Simulation summary

Crystal & Space group & Method & Formation energy [eV per atom] \\
\hline
Hg2ZnCdS4 & Cm & MS-B86bl & -0.34 \\